Task: estimate the PBE+D3 result for Ge$_{2}$N$_{2}$O [Imm2, #44].
Answer: conduction-band effective mass 0.34 m0

Q: What does DFT (LDA) give for Sn [Pm-3m]?
A: The density of electronic states g(E) within roughly 0.4 eV on either side of the Fermi level is 0.568 states/eV per atom.

Task: estimate the DFT (r2SCAN) result for ordered Ba$_{0.5}$Sr$_{0.5}$FCl [Imma, #74] (+1.5% strain applied along the [001] axis).
Answer: conduction-band effective mass 0.56 m0

Task: estimate the PBE+D4 result for ordered CuGa$_{0.5}$Al$_{0.5}$O$_{2}$ [Pc, #7].
Answer: atomic volume 11.5 Å^3/atom

As measured, unstrained AlAs (F-43m) has a longitudinal speed of sound of 5.7 km/s (approximate, derived from GaAs/AlAs superlattice line frequencies with elastic model, along growth axis, Raman folded acoustic phonons). As measured, unstrained AlAs (sphalerite, F-43m) has a Debye temperature of 417 K. As measured, unstrained AlAs (zincblende, F-43m) has a Poisson's ratio of 0.3.
Q: What does PET-MAD-S 1.6 (machine-learned potential) give for wurtzite AlAs [P63mc] (on the lattice of GaAs)?
A: The elastic tensor component C$_{44}$ is 31.92 GPa, the VRH Poisson's ratio is 0.262, the aggregate compressional wave velocity V$_{P}$ is 5.782 km s⁻¹, the polycrystalline transverse sound velocity is 3.285 km s⁻¹ and the Debye temperature (elastic) is 383.2 K.

Task: estimate the DFT (PBEsol) result for TaMoS$_{4}$ [C2/m, #12] (remark: doubtful).
Answer: density of electronic states g(E) within roughly 0.4 eV on either side of the Fermi level 0.428 states/eV per atom

Task: estimate the DFT (PBEsol) result for ScGaO$_{3}$ [C2/m, #12] (-3% strain applied along the [100] axis).
Answer: energy difference ΔE with respect to the unstrained lattice 5.143 meV per atom and axial stress under uniaxial loading (tensile positive) -4.279 GPa

Q: What does DFT (r2SCAN) give for GeBiInTe$_{4}$ [I$\bar{4}$m2, #119] (remark: doubtful)?
A: The density of electronic states g(E) within roughly 0.2 eV on either side of the Fermi level is 0.233 states/eV per atom.

Task: estimate the rev-vdW-DF2 result for PbWS$_{2}$Se$_{2}$ [P2/m, #10].
Answer: a 5.661 Å, unit-cell parameter b 3.384 Å, c 7.277 Å, volumetric mass density 7.370 g/cm3, mean distance to the closest neighbouring atom 2.525 Å and conventional unit cell angle β 97.72 deg

Q: What does r²SCAN+rVV10 give for Zn$_{2}$HfSnO$_{6}$ [R3, #146] (at 4 gigapascals)?
A: The conduction-band effective mass is 0.32 m0.

Task: estimate the DFT (PBEsol) result for Si$_{3}$C$_{5}$ [P$\bar{4}$3m, #215] (remark: without LO-TO splitting).
Answer: maximum zone-center phonon frequency (no LO-TO splitting) 889 cm-1

Q: What does DFT (PBEsol) give for Ba2ZrSnO6 [P4/mmm] (+1.5% biaxial strain in the (100) plane)?
A: The wavenumber of the lowest-lying optical phonon at the Brillouin zone centre (negative if imaginary) is 81.99 cm-1 and the direction-averaged optical dielectric constant is 4.832.

As measured, MgSe (zincblende, F-43m) has a band gap of 4.0 eV.
Q: What does HSE06@PBE give for MgSe [P63mc]?
A: The calculated min. direct gap is 3.416 eV.

Q: What does DFT (PBE) give for CuAu-ordered copper indium disulfide (+2% strain applied along the [100] axis) (remark: doubtful)?
A: The axial stress under uniaxial loading (tensile positive) is 1.481 GPa.

Q: What does DFT (LDA) give for an atomically thin sheet of BiSbTe$_{3}$?
A: The wavenumber of the lowest-lying optical phonon at the Brillouin zone centre (negative if imaginary) is 45.61 cm-1.

Q: What does DFT (PBE) give for an atomically thin sheet of diantimony tritelluride (uniaxially strained in-plane by +2%, normal to a shortest lattice vector)?
A: The E$_{vac}$ − E$_{CBM}$ is 3.91 eV.

Task: estimate the DFT (PBE) result for Sr$_{2}$TiRuO$_{6}$ [P4/mmm, #123] (at 2 gigapascals).
Answer: atomic volume 12.1 Å^3/atom

Task: estimate the DFT (LDA) result for alpha-stannous selenide ([001], [100] shear strain component = +3.6%) (remark: without LO-TO splitting).
Answer: maximum zone-center phonon frequency (no LO-TO splitting) 183 cm-1

Q: What does DFT (r2SCAN) give for Mn$_{3}$PtO [P$\bar{4}$m2, #115] (+0.8% strain applied along the [110] axis)?
A: The total magnetic moment per atom is 0.00 μ_B/atom.

Q: What does rVV10 give for InBN2 [P-3m1]?
A: The enthalpy of formation is 0.31 eV/atom.

Q: What does DFT (PBE) give for Hf2ZrSiO8 [Cm] (at 5 GPa) (remark: doubtful)?
A: The harmonic mean of the directional hole effective masses is 2.463 m0.

Task: estimate the hybrid DFT (HSE06) result for an atomically thin sheet of SrSbSe$_{2}$Br.
Answer: calculated E$_{gap}$ 0.00 eV

Task: estimate the DFT (PBE) result for calcium metaniobate [Fm$\bar{3}$m, #225].
Answer: bulk elastic modulus 189 GPa

Q: What does DFT (PBEsol) give for ordered InGa$_{0.5}$Al$_{0.5}$S$_{3}$ [P$\bar{6}$m2, #187]?
A: The enthalpy of formation is -0.64 eV/atom.